Simulation summary

Compound, System, Functional, Remark, "Mean ICOHP per S–Cu bond, added S with 5 Cu neighbours [eV]", "Mean BO(S–Cu) by ICOBI, added S bonded to 5 Cu"
clean Cu(110) surface after uptake of 2.8 S atoms/nm², 0.72 nm² supercell, r2SCAN+rVV10, from a provisional projection, -1.53, 0.22